Computed values

crystal & space group & method & remark & mixing energy relative to Ta2WMoAl12 and Zr2WMoAl12 in the Pmmm structure [meV per atom] \\
\hline
Al12MoWTaZr & Pmm2, No. 25 & LAK & doubtful: it includes the strain energy of another functional's geometry & -7.290 \\